DFT results

r2SCAN+rVV10 gives Sr single atom + V_S(top) + V_S(bottom), nearest pair, in free-standing 1T-ZrS2 monolayer (relaxed adsorption geometry) (remark: this method missed its lab check) an atom–sheet distance, measured from the sheet's mid-plane of 2.83 Å.
r2SCAN+rVV10 predicts that one Cd atom on free-standing monolayer 1T-HfSe2 with two Se vacancies, one in each face and as close as they can be (at the transition state for passing through) has an atom–sheet distance, measured from the sheet's mid-plane of 0.13 Å, a Bader effective charge of Cd, positive for electron loss of -0.15 e, a μ_Cd (Hirshfeld) of 0.01 μB, a total magnetic moment of 0.0 μB, a d_min(Cd–Hf) of 2.71 Å and a d_min(Cd–Se) of 2.73 Å.
r2SCAN+rVV10 gives one P atom on suspended monolayer h-BN containing a six-atom single-ring pore edged by 6 atoms, each terminated with one H (at the landing position) a distance along the surface normal from the sheet mid-plane of 1.94 Å, a Bader net charge Q_P of 0.15 e, a site-projected magnetic moment of P inside its PAW sphere of 0.40 μB, a nearest-neighbour P(guest)–N(sheet) separation of 1.89 Å, a nearest-neighbour P(guest)–B(sheet) separation of 1.98 Å and a largest sheet-atom displacement of 0.69 Å.
r2SCAN+rVV10 predicts that one Ga atom on free-standing monolayer 1H-MoS2 with O in place of both S atoms of one column (at the transition state for passing through) has an atom–sheet distance, measured from the sheet's mid-plane of 1.36 Å, a Bader effective charge of Ga, positive for electron loss of 0.91 e, a μ_Ga (Hirshfeld) of 0.01 μB, a total magnetic moment of 1 μB, a d_min(Ga–O) of 1.75 Å and a d_min(Ga–Mo) of 2.37 Å.